Formula, Case, Functional, Remark, Segregation energy from a substitutional site in bulk Rh (negative if bound) (most stable site) [eV]
Pt at the Σ11 (113)[1-10] symmetric tilt grain boundary in fcc Rh, one solute atom per 0.84 nm², RPBE, the same calculation in r2SCAN missed its lab check, -0.10